Relaxed structures from a DFT study of the reaction Si2H6* → SiH3SiH2* + H* on Si-terminated Mo3Si(110) precovered with 7.4 Br per nm²

They can include metastable forms and reference structures, such as a clean host or a free molecule. Learned potentials proposed many of the starting structures, and made any amorphous part.

A slab (Br10Mo48Si24), relaxed in rev-vdW-DF2 with the first 32 atoms held:
82
Lattice="11.9807 0 0 -3.9936 11.2955 0 0 0 25" pbc="T T F"
Si 5.99 0 6
Si 9.984 1.412 6
Si 1.997 2.824 6
Si 5.99 4.236 6
Si -1.997 5.648 6
Si 1.997 7.06 6
Si 5.99 8.472 6
Si -1.997 9.884 6
Mo 0.499 0.706 6.865
Mo 3.494 0.706 6.865
Mo -0.499 3.53 6.865
Mo 8.486 3.53 6.865
Mo 4.493 6.354 6.865
Mo 7.488 6.354 6.865
Mo 0.499 9.178 6.865
Mo 3.494 9.178 6.865
Mo 7.987 0.706 7.729
Mo 5.99 2.118 7.729
Mo 3.994 3.53 7.729
Mo 1.997 4.942 7.729
Mo 0 6.354 7.729
Mo -1.997 7.766 7.729
Mo 7.987 9.178 7.729
Mo 5.99 10.589 7.729
Mo 1.498 2.118 8.594
Mo 10.483 2.118 8.594
Mo 6.489 4.942 8.594
Mo 9.485 4.942 8.594
Mo 2.496 7.766 8.594
Mo 5.491 7.766 8.594
Mo -1.498 10.589 8.594
Mo 1.498 10.589 8.594
Si 3.975 1.41 9.439
Si 0.011 4.236 9.425
Si 3.979 5.65 9.416
Si 7.992 7.075 9.444
Si 4.003 9.872 9.428
Si 7.976 11.281 9.414
Si 7.985 2.821 9.454
Si 0.003 8.456 9.46
Mo 9.43 0.636 10.299
Mo 6.523 0.767 10.334
Mo 5.434 3.459 10.294
Mo -1.463 6.396 10.34
Mo -2.52 9.102 10.339
Mo 2.547 3.628 10.363
Mo 1.433 6.258 10.364
Mo 6.551 9.247 10.377
Mo 1.992 0.663 11.096
Mo -0.005 2.12 11.092
Mo 7.99 4.939 11.142
Mo 5.994 6.347 11.093
Mo 3.983 7.762 11.105
Mo 1.996 9.202 11.108
Mo 9.983 3.539 11.15
Mo 0.004 10.584 11.155
Mo 4.475 1.983 12.038
Mo 4.342 10.512 12.037
Mo 7.655 10.787 12.041
Mo 7.512 2.162 12.097
Mo 3.644 5.18 12.091
Mo 8.444 7.618 12.084
Mo -0.47 7.855 12.086
Mo 0.351 4.714 12.156
Si 9.912 1.397 12.691
Si 1.962 2.762 12.653
Si 6.002 4.183 12.694
Si 2.018 7.069 12.69
Si 5.985 8.417 12.724
Si 6.005 0.043 12.884
Si 9.953 5.634 12.872
Si -1.993 9.847 12.854
Br 11.188 0.547 14.529
Br 3.244 2.032 14.457
Br 0.788 7.819 14.549
Br 4.578 9.408 14.461
Br 4.754 5.138 14.564
Br 7.509 7.703 14.556
Br 0.679 4.382 14.671
Br 9.345 4.915 14.993
Br -1.815 10.059 15.142
Br 1.848 11.226 15.185
